formula, space group, system, method, remark, result
3R-ScCuO2, -, "(11-20) face, 4.8 Å slab", vdW-DF3-opt2, -, conduction band minimum below the vacuum level 2.5 eV
ZrPd5Ag2, I4/mmm, "(100) face, 8.1 Å slab", HSE06, doubtful: it includes the strain energy of another functional's geometry, surface energy σ 1.4 J m⁻²
Hf2Te3, R-3, "neutral nitrogen interstitial, 30-site supercell", HSE06, -, electronic DOS in a window of about ±0.4 eV centered on the Fermi energy 0.320 states/eV per atom
Ir4Al, -, "(100) slab, slab thickness ca. 9 Å, Miller indices {310} in the underlying cubic lattice, Pt substitution at the outermost Ir positions", HSE12s, -, workfunction 5.0 eV
In2Ga3As4Sb, I-4m2, "neutral lithium interstitial, 30-atom supercell, elemental reference states", MACE-MPA-0 (machine-learned potential), -, E_form -0.2 eV
GaAlAs2, P3m1, "lead at the gallium position (site 1 of 3), 1-in-12 replacement", HSE06, doubtful, computed largest spacing between adjacent energy levels near the Fermi level 0.438 eV; total spin moment per cell 0.001 μ_B; largest single-site spin moment (m_max) 0.000 μ_B
Si2CN4, Pc, "iron at the silicon position, 1-in-8 replacement", r2SCAN, -, total spin moment per cell 4.001 μ_B; largest single-site spin moment (m_max) 3.454 μ_B
WSeTe, -, "Ga substituting for W in a sheet, 6.25% Ga", mTASK, -, electronic DOS in a window of about ±0.4 eV centered on the Fermi energy 0.184 states/eV per atom